* rhombohedral RhHg₇Mg₈Te₁₆ [R3m]: r²SCAN+rVV10 density 5.79 g/cm³, energy above competing phases 76 meV/atom, cohesive energy 2.59 eV/atom
* rhombohedral Sn₆Ca₃SrGe₂P₈ [R-3m]: r2SCAN mean surface energy of the equilibrium shape 0.28 J/m², share of the equilibrium shape on its main form of face 52 %, flatness of the equilibrium shape 2.14, elongation of the equilibrium shape 1, sphericity of the equilibrium shape 0.77, formation energy of a 5 nm particle -0.496 eV per atom
* tetragonal CdAgSr₂BaS₃F₃(1 0 3) surface [P-4m2]: r2SCAN surface energy 0.73 J/m2
* triclinic GaZn₃AgS₅ [P1]: HSE06 volume 20.7 Å³/atom
* rhombohedral TiHfCa₂O₆ [R3]: DD-r²SCANH with spin-orbit coupling excess of the least direct gap over the band gap by DD-r2SCANH 0.05 eV
* monoclinic LaSb₃S₆ [P2₁/m]: r²SCAN+rVV10 net moment 0.00 μB/atom
* orthorhombic Ba₂Sb₂O₇ [Imma]: r2SCAN shear modulus 76 GPa, Young's modulus 193 GPa
* triclinic Th₂La₄Cs₂Ge₅Se₇ [P1]: r2SCAN volume 32.5 Å³/atom
* Ca16Si3BiSbTe7 [P1]: r2SCAN energy of formation -1.30 eV/atom
* trigonal Ge₂O₆Te [P31m]: r2SCAN volume 11.1 Å³/atom
* orthorhombic GaRu₂Dy₂Si₃ [Amm2], neutral Dy vacancy (V_Dy), at the Dy-rich extreme: r2SCAN defect formation energy 4.44 eV
* orthorhombic gadolinium titanium tantalate [Pna2₁]: r2SCAN bulk modulus 191 GPa